r²SCAN run on ScV3Ru4 (space group P4/mmm, tetragonal) finished: formation enthalpy = -0.39 eV per atom
r2SCAN + SOC run on CaYAuTe3 (space group Pnma, orthorhombic) finished: valence-band spin-splitting energy = 0.00 meV, coefficient α of the SOC-induced valence-band spin splitting = 0.00 eV Å, spin-splitting energy ΔE (CB) = 0.00 meV, conduction band spin splitting parameter α_c = 0.00 eV Å
r2SCAN shifted to the HSE06 gap run on calcium pentafluoroaluminate (space group Immm, orthorhombic) finished: refractive index n along [100] at λ = 589 nm = 1.38, b-axis refractive index at 589 nm = 1.37, refractive index n_c at 589 nm = 1.38
HSE06 run on NaCaTlSn (space group F-43m, cubic) finished: calculated minimum vertical gap between the valence and conduction bands = 0.54 eV, calculated E_g (with SOC) = 0.00 eV
r²SCAN run on LaMg2Rh2 (space group I4/mmm, tetragonal) finished: average La Bader charge = 1.52 e, average Mg Bader charge = 1.46 e, average Rh Bader charge = -2.22 e
r²SCAN run on Mn2TiSb (space group Fm-3m, cubic) finished: 11 component of the elastic stiffness tensor in Voigt notation = 108 GPa, 12 component of the elastic stiffness tensor in Voigt notation = 96.4 GPa, 44 component of the elastic stiffness tensor in Voigt notation = 76.7 GPa
r²SCAN run on Y5AgZn4 (space group P4/mmm) finished: Y 4d orbital occupancy per atom = 2.4, E_F-referenced center of mass of the occupied Y 4d partial DOS = -1.76 eV, Ag 4d orbital occupancy per atom = 9.7, E_F-referenced center of mass of the occupied Ag 4d partial DOS = -5.28 eV, Zn 3d orbital occupancy per atom = 9.9, E_F-referenced center of mass of the occupied Zn 3d partial DOS = -7.19 eV
r2SCAN+rVV10 run on ThHTeI (space group R3m, rhombohedral) finished: Th 6d orbital occupancy per atom = 2.5, Th 5f orbital occupancy per atom = 0.6, occupied Th 5f band center relative to the valence band maximum = -1.35 eV, H 1s orbital occupancy per atom = 1.1, occupied H 1s band center relative to the valence band maximum = -3.40 eV, Te 5s orbital occupancy per atom = 1.7
r²SCAN run on YMg8Zn4 (space group I4/mmm, tetragonal) finished: number of interstitial electrons per formula unit = 0.78
r²SCAN run on CeOS (space group P4/nmm, tetragonal) finished: O-site V_zz = 0.70 ×10²¹ V/m², (V_xx − V_yy)/V_zz at the O site = 0.00, O NQCC (absolute value) = 0.436 MHz, max. NQR freq. (O) = 0.131 MHz, S-site V_zz = -2.14 ×10²¹ V/m², (V_xx − V_yy)/V_zz at the S site = 0.00
r²SCAN run on Y5Ru2In (space group I4/mcm, tetragonal) finished: bulk modulus −V(∂P/∂V) = 58.6 GPa
r²SCAN run on Dy3NiGaS7 (space group P6_3, hexagonal) (remark: 4f levels left out; 4f moments left out) finished: band gap pressure coefficient = -25.8 meV/GPa, calculated bandgap volume deformation potential α_V = 1.78 eV, calculated derivative of the smallest direct gap with respect to ln V = 1.36 eV, fractional change in magnetic moment per fractional change in volume = 0.11, bulk modulus −V(∂P/∂V) = 68.9 GPa
r²SCAN run on Co6Ge2P (space group P-62m, hexagonal) finished: atomic volume = 11.5 A^3/atom
r²SCAN run on Ca2RhIrGe4 (space group Amm2) finished: ε_1 at 633 nm = -0.26, imaginary part of the relative permittivity at 633 nm = 12
r²SCAN run on Ca6Si2O (space group Fm-3m, cubic) finished: Ca–O nearest-neighbor distance = 2.35 Å, Ca–Si nearest-neighbor distance = 3.37 Å
r2SCAN+U run on Rb2WF6 (space group P-3m1, trigonal) finished: atomic volume = 16.7 A^3/atom